Computed values

LiCuGa2Se4 (#82) / vdW-DF / ΔHf -0.7 eV/atom
ScAl2Si (I-4m2) / OFR2 / ΔHf -0.4 eV/atom
MoPd3 (#139) / hybrid DFT (HSE06) / ΔHf -0.1 eV/atom
Zr6Ti4ZnAg (#139) / PET-MAD-S 1.6 (machine-learned potential) / ΔHf 0.0 eV/atom
In2AlGaTe3Se (Cm) / DFT-PBEsol / ΔHf -0.3 eV/atom
magnesium tantalate (MgTa2O6) (#44) / WC / ΔHf -3.0 eV/atom
Nb3Ni (#223) / SevenNet-l3i5 (machine-learned potential) / ΔHf -0.1 eV/atom
MgPtPdGe (Pmmm) / optB88-vdW (remark: doubtful: it includes the strain energy of another functional's geometry) / ΔHf -0.4 eV/atom